compound; case; functional; remark; result
the aqueous equilibrium [Cu(H2O)6]²⁺ + C6H4O2²⁻ ⇌ [Cu(C6H4O2)(H2O)2] + 4 H2O; ligand, in any protonation state: catecholate; PBE0-D3(BJ)/SMD//B3LYP-D4 with 12 explicit outer waters; "the same calculation in ωB97M-V/SMD missed its lab check; the method's mean absolute error on like measurements is 2.2 log units; a ligand is largely a radical, so the oxidation state is only formal"; log10 K_assoc at T = 25 °C 15.7
displacement of 2 H2O from aqueous [Al(H2O)6]³⁺ by one C2O4²⁻ ion to form [Al(C2O4)(H2O)4]⁺; ligand, in any protonation state: oxalate; ωB97M-V/C-PCM//B3LYP-D4 with no outer waters; the same calculation in ωB97M-V/SMD missed its lab check; log10 K_assoc at T = 25 °C 35.1
displacement of 2 H2O from [Co(H2O)6]²⁺(aq) by C5H8NO2⁻(aq) to form [Co(C5H8NO2)(H2O)4]⁺(aq); ligand, in any protonation state: L-prolinate; ωB97M-V/C-PCM//B3LYP-D4 with no outer waters; the same calculation in ωB97M-V/SMD missed its lab check; log10 K_assoc at T = 25 °C 17.0
[Pt(H2O)4]²⁺ + C3H4N2 ⇌ [Pt(C3H4N2)(H2O)3]²⁺ + H2O in water; ligand, in any protonation state: pyrazole; PBE0-D3(BJ)/SMD//B3LYP-D4 with 12 explicit outer waters; "the same calculation in ωB97M-V/SMD missed its lab check; the method's mean absolute error on like measurements is 2.2 log units"; log10 K_assoc at T = 25 °C 13.2
the aqueous equilibrium [Ru(H2O)6]³⁺ + C7H5N2⁻ ⇌ [Ru(C7H6N2)(OH)(H2O)4]²⁺ + H2O; ligand, in any protonation state: benzimidazole; PBE0-D3(BJ)/SMD//B3LYP-D4 with 12 explicit outer waters; "the same calculation in ωB97M-V/SMD missed its lab check; the method's mean absolute error on like measurements is 2.2 log units"; log10 K_assoc at T = 25 °C 21.4
aqueous complexation reaction [Ru(H2O)6]³⁺ + C2H4NO2⁻ = [Ru(C2H4NO2)(H2O)4]²⁺ + 2 H2O; ligand, in any protonation state: acetohydroxamate; ωB97M-V/SMD//B3LYP-D4 with no outer waters; "this method missed its lab check; the method's mean absolute error on like measurements is 8.1 log units"; "log10 K_assoc at T = 25 °C 33.1; standard Gibbs free energy of reaction at 25 °C -189.1 kJ/mol"
formation of [Ga(C3H4N2)2(H2O)4]³⁺ from [Ga(C3H4N2)(H2O)5]³⁺ and C3H4N2 in water with loss of H2O; ligand, in any protonation state: imidazole; r²SCAN-D4/SMD//B3LYP-D4 with no outer waters; "the same calculation in ωB97M-V/SMD missed its lab check; the method's mean absolute error on like measurements is 8.8 log units"; log10 K_assoc at T = 25 °C 5.1
aqueous equilibrium [Sn(H2O)6]⁴⁺ + F⁻ ⇌ [SnF(H2O)5]³⁺ + H2O; -; DLPNO-CCSD(T)/CBS//B3LYP-D4 plus ωB97M-V/SMD solvation with no outer waters; "the same calculation in ωB97M-V/SMD missed its lab check; the method's mean absolute error on like measurements is 9.5 log units"; log10 K_assoc at T = 25 °C 34.9
the aqueous equilibrium [Pt(H2O)4]²⁺ + C2H4NO2⁻ ⇌ [Pt(C2H4NO2)(H2O)2]⁺ + 2 H2O; ligand, in any protonation state: glycinate; PBE0-D3(BJ)/SMD//B3LYP-D4 with 12 explicit outer waters; "the same calculation in ωB97M-V/SMD missed its lab check; the method's mean absolute error on like measurements is 2.2 log units"; log10 K_assoc at T = 25 °C 17.8
aqueous complexation reaction [Co(H2O)6]³⁺ + C5H7O2⁻ = [Co(C5H7O2)(H2O)4]²⁺ + 2 H2O; ligand, in any protonation state: acetylacetonate; r²SCAN-D4/SMD//B3LYP-D4 with 12 explicit outer waters; "the same calculation in ωB97M-V/SMD missed its lab check; the method's mean absolute error on like measurements is 1.9 log units; a ligand is largely a radical, so the oxidation state is only formal"; log10 K_assoc at T = 25 °C 7.7
displacement of 3 H2O from [Cu(H2O)6]²⁺(aq) by C2H4NO2⁻(aq) to form [Cu(C2H4NO2)(H2O)3]⁺(aq); ligand, in any protonation state: acetohydroxamate; ωB97M-V/C-PCM//B3LYP-D4 with no outer waters; the same calculation in ωB97M-V/SMD missed its lab check; log10 K_assoc at T = 25 °C 27.6
aqueous equilibrium [Cu(NH3)3]⁺ + NH3 ⇌ [Cu(NH3)4]⁺; -; ωB97M-V/C-PCM//B3LYP-D4 with no outer waters; the same calculation in ωB97M-V/SMD missed its lab check; log10 K_assoc at T = 25 °C -1.9
displacement of 2 H2O from [Pb(H2O)6]²⁺(aq) by C3H4N2(aq) to form [Pb(C3H4N2)(H2O)4]²⁺(aq); ligand, in any protonation state: pyrazole; r²SCAN-D4/SMD//B3LYP-D4 with no outer waters; "the same calculation in ωB97M-V/SMD missed its lab check; the method's mean absolute error on like measurements is 8.8 log units"; log10 K_assoc at T = 25 °C -0.6
ligand substitution [Ru(HO2)(H2O)5]²⁺ + HO2⁻ ⇄ [Ru(HO2)2(H2O)4]⁺ + H2O in aqueous medium; ligand, in any protonation state: peroxide; r²SCAN-D4/SMD//B3LYP-D4 with 12 explicit outer waters; "the same calculation in ωB97M-V/SMD missed its lab check; the method's mean absolute error on like measurements is 1.9 log units"; log10 K_assoc at T = 25 °C 12.3
complex-formation equilibrium Ru(C6H4O2)(H2O)4⁺ + C6H4O2²⁻ = Ru(C6H4O2)2(H2O)2⁻ + 2 H2O in aqueous medium; ligand, in any protonation state: catecholate; ωB97M-V/SMD//B3LYP-D4 with no outer waters; "this method missed its lab check; the method's mean absolute error on like measurements is 8.1 log units"; "log10 K_assoc at T = 25 °C 33.4; standard Gibbs free energy of reaction at 25 °C -190.6 kJ/mol"
formation of [In(NH2OH)3(H2O)3]³⁺ from [In(NH2OH)2(H2O)4]³⁺ and NH2OH in water with loss of H2O; ligand, in any protonation state: hydroxylamine; ωB97M-V/SMD//B3LYP-D4 with 12 explicit outer waters; "this method missed its lab check; the method's mean absolute error on like measurements is 1.8 log units"; "log10 K_assoc at T = 25 °C 1.1; standard Gibbs free energy of reaction at 25 °C -6.4 kJ/mol"
Cu(H2O)4+ + C6H15NO3 = Cu(C6H15NO3)(H2O)+ + 3 H2O (in water); ligand, in any protonation state: triethanolamine; ωB97M-V/SMD//B3LYP-D4 with 12 explicit outer waters plus a DLPNO-CCSD(T) correction found without them; "the same calculation in ωB97M-V/SMD missed its lab check; the method's mean absolute error on like measurements is 2.3 log units"; log10 K_assoc at T = 25 °C 7.8
displacement of 2 H2O from [Co(H2O)6]²⁺(aq) by C2H8N2(aq) to form [Co(C2H8N2)(H2O)4]²⁺(aq); ligand, in any protonation state: ethylenediamine; ωB97M-V/SMD//B3LYP-D4 with 12 explicit outer waters; "this method missed its lab check; the method's mean absolute error on like measurements is 1.8 log units; a structure keeps a stray imaginary mode"; "log10 K_assoc at T = 25 °C 9.9; standard Gibbs free energy of reaction at 25 °C -56.7 kJ/mol"
reaction [Cu(H2O)4]⁺ + CHO2⁻ ⇌ [Cu(CHO2)(H2O)2] + 2 H2O in aqueous solution; ligand, in any protonation state: formate; PBE0-D3(BJ)/SMD//B3LYP-D4 with no outer waters; "the same calculation in ωB97M-V/SMD missed its lab check; the method's mean absolute error on like measurements is 8.8 log units"; log10 K_assoc at T = 25 °C 6.6
reaction [AgCl(H2O)2] + Cl⁻ ⇌ [AgCl2]⁻ + 2 H2O in aqueous solution; -; DLPNO-CCSD(T)/CBS//B3LYP-D4 plus ωB97M-V/SMD solvation with no outer waters; "the same calculation in ωB97M-V/SMD missed its lab check; the method's mean absolute error on like measurements is 9.5 log units"; log10 K_assoc at T = 25 °C 12.9
aqueous equilibrium [CoF3(H2O)2]⁻ + F⁻ ⇌ [CoF4]²⁻ + 2 H2O; -; ωB97M-V/C-PCM//B3LYP-D4 with no outer waters; the same calculation in ωB97M-V/SMD missed its lab check; log10 K_assoc at T = 25 °C 10.2
Cl⁻ binding to [PdCl(H2O)3]⁺ in water (giving [PdCl2(H2O)2] + H2O); -; LC-ωPBE-D3(BJ)/SMD//B3LYP-D4 with no outer waters; "the same calculation in ωB97M-V/SMD missed its lab check; the method's mean absolute error on like measurements is 8.8 log units"; log10 K_assoc at T = 25 °C 13.9
the aqueous equilibrium [YCl(H2O)7]²⁺ + Cl⁻ ⇌ [YCl2(H2O)6]⁺ + H2O; -; ωB97M-V/SMD//B3LYP-D4 with no outer waters; "this method missed its lab check; the method's mean absolute error on like measurements is 8.1 log units"; "log10 K_assoc at T = 25 °C 5.1; standard Gibbs free energy of reaction at 25 °C -28.9 kJ/mol"
replacement of H2O by F⁻ in aqueous [VOF4(H2O)]²⁻ to form [VOF5]³⁻; -; ωB97M-V/SMD//B3LYP-D4 with 12 explicit outer waters; "this method missed its lab check; the method's mean absolute error on like measurements is 1.8 log units"; "log10 K_assoc at T = 25 °C -3.3; standard Gibbs free energy of reaction at 25 °C 18.9 kJ/mol"
the aqueous equilibrium [Fe(NO3)2(H2O)4]⁺ + NO3⁻ ⇌ [Fe(NO3)3(H2O)2] + 2 H2O; ligand, in any protonation state: nitrate; ωB97M-V/SMD//B3LYP-D4 with 12 explicit outer waters; "this method missed its lab check; the method's mean absolute error on like measurements is 1.8 log units"; "log10 K_assoc at T = 25 °C 1.0; standard Gibbs free energy of reaction at 25 °C -5.6 kJ/mol"
formation of [Fe(NH3)2(H2O)4]³⁺ from [Fe(NH3)(H2O)5]³⁺ and NH3 in water with loss of H2O; -; ωB97M-V/SMD//B3LYP-D4 with no outer waters; "this method missed its lab check; the method's mean absolute error on like measurements is 8.1 log units"; "log10 K_assoc at T = 25 °C 5.7; standard Gibbs free energy of reaction at 25 °C -32.5 kJ/mol"
the aqueous equilibrium [Ga(H2O)6]³⁺ + H2NSO3⁻ ⇌ [Ga(H2NSO3)(H2O)5]²⁺ + H2O; ligand, in any protonation state: sulfamate; PBE0-D3(BJ)/SMD//B3LYP-D4 with no outer waters; "the same calculation in ωB97M-V/SMD missed its lab check; the method's mean absolute error on like measurements is 8.8 log units"; log10 K_assoc at T = 25 °C 5.1
displacement of 2 H2O from [Co(H2O)6]²⁺(aq) by C2H6O2(aq) to form [Co(C2H6O2)(H2O)4]²⁺(aq); ligand, in any protonation state: ethylene glycol; PBE0-D3(BJ)/SMD//B3LYP-D4 with 12 explicit outer waters; "the same calculation in ωB97M-V/SMD missed its lab check; the method's mean absolute error on like measurements is 2.2 log units; a structure keeps a stray imaginary mode"; log10 K_assoc at T = 25 °C 1.4
displacement of 2 H2O from aqueous [In(H2O)6]³⁺ by one C4H5NO4²⁻ ion to form [In(C4H5NO4)(H2O)4]⁺; ligand, in any protonation state: iminodiacetate; ωB97M-V/C-PCM//B3LYP-D4 with no outer waters; the same calculation in ωB97M-V/SMD missed its lab check; log10 K_assoc at T = 25 °C 44.9
[Mn(H2O)6]³⁺ + HO2⁻ ⇌ [Mn(HO2)(H2O)5]²⁺ + H2O in water; ligand, in any protonation state: peroxide; r²SCAN-D4/SMD//B3LYP-D4 with no outer waters; "the same calculation in ωB97M-V/SMD missed its lab check; the method's mean absolute error on like measurements is 8.8 log units; spin-contaminated"; log10 K_assoc at T = 25 °C 36.7
reaction [Fe(H2O)6]³⁺ + CO3²⁻ ⇌ [Fe(HCO3)(OH)(H2O)4]⁺ + H2O in aqueous solution; ligand, in any protonation state: carbonate; ωB97M-V/C-PCM//B3LYP-D4 with no outer waters; the same calculation in ωB97M-V/SMD missed its lab check; log10 K_assoc at T = 25 °C 53.6
ligand substitution [Cu(H2O)6]²⁺ + H2PO2⁻ ⇄ [Cu(H2PO2)(H2O)5]⁺ + H2O in aqueous medium; ligand, in any protonation state: hypophosphite; ωB97M-V/C-PCM//B3LYP-D4 with no outer waters; the same calculation in ωB97M-V/SMD missed its lab check; log10 K_assoc at T = 25 °C 12.6